Computed values

TaNbW2O8 [Cmmm], (010) surface, 10.4 Å film by DFT (PBE) => work function 4.58 eV